{"formula": "dipotassium dodecafluorododecaborate(110) slab", "sg": "C2/c, #15", "case": "terminated by 2 F (out of 3 F) over half a plane of K, F (out of 3 F) and 2 B, from the bulk band edges", "xc": "HSE06", "electron affinity [eV]": 3.1}